First-principles data

1. Sr3TiGeO7 (I4mm, #107): r2SCAN+rVV10 calculated band gap 2.3 eV
2. KRb3Li4Te4 (I4mm, #107): HSE electron effective mass 0.25 m_e
3. Sr3Bi2O8 (R-3m): r²SCAN hole mass (harmonic mean over directions) 0.931 m_e
4. MgPd4O8 (R-3m, #166): GGA-PBEsol formation energy -0.7 eV/atom
5. ZnSnSSe (P63mc, #186), -0.5% biaxial strain in the (0001) plane: r2SCAN+rVV10 strain normal to the (0001) plane 0.470 %
6. WNb2S6 (P-6m2, #187): rev-vdW-DF2 volume 19 Å³/atom
7. Ti6NiAl (Pm-3, #200), +0.5% biaxial strain in the (001) plane: MEAM (force field) energy relative to the unstrained cell 0.737 meV/atom, mean in-plane stress, positive in tension 1.442 GPa
8. IrPt6Ag3 (P3m1): AM05 (remark: doubtful) density of states within about 0.2 eV of the Fermi level 1.065 states/eV per atom
9. MgHg3S2Se2 (R3m), +2% biaxial strain in the (0001) plane: r²SCAN energy relative to the unstrained cell 5.856 meV/atom, mean in-plane stress, positive in tension 1.751 GPa
10. Au3In2 (R-3m, #166): r²SCAN density of states within about 0.2 eV of the Fermi level 0.320 states/eV per atom, energy relative to the P-3m1 structure 55.76 meV/atom
11. Sr2Pb4O4BrCl3 (P1, #1), -2% biaxial strain in the (001) plane: rev-vdW-DF2 calculated band gap 2.3 eV
12. Sb3AsTe3 (R-3m, #166): rev-vdW-DF2 (remark: doubtful) density of states within about 0.4 eV of the Fermi level 0.209 states/eV per atom